Formula & System & Functional & Remark & Initial-state In 1s binding-energy shift (relative to its element's mean in the defect-free film) [eV] & Initial-state In 1s binding-energy shift (relative to the same atom without the defect) [eV] \\
\hline
a-InGaZnO4 obtained at a quenching rate of 270 K ps⁻¹ & In atom (bonded to 5 O; 3.44 Å from the defect) at interstitial H (charge +1; as a hydroxyl; nearest metals Ga at 2.5 Å, Zn at 2.5 Å, Ga at 2.7 Å, Ga at 3.4 Å and In at 3.4 Å) & DFT-r2SCAN & not checked against measurements; a learned potential made the glass; without the cell's charged background, about 0.2 eV higher per unit of positive charge; with the core hole its sign may differ & -0.16 & 0.03 \\